{"compound": "Hf2CN", "space_group": "R-3m", "system": "(11-20) surface, 6.4 Å film", "method": "r2SCAN meta-GGA", "average nearest-neighbor distance [Å]": 2.135, "film thickness measured between the outermost atomic centers [Å]": 4.984, "shortest nearest-neighbor distance [Å]": 2.091}
{"compound": "monoclinic InGaSe2", "space_group": "Cm", "method": "PBE+D3(BJ)", "hole effective mass (harmonic mean over directions) [m_0]": 0.151}
{"compound": "monoclinic MgSiO3(1 0 0) surface", "space_group": "C2/m", "system": "thickness t = 18.8 Å", "method": "DFT (PBE)", "E_surf [J/m^2]": 0.12}
{"compound": "AuCu3-type ScIn3", "space_group": "Pm-3m", "method": "WC", "remark": "doubtful: it includes the strain energy of another functional's geometry", "enthalpy of formation [eV atom⁻¹]": -0.36}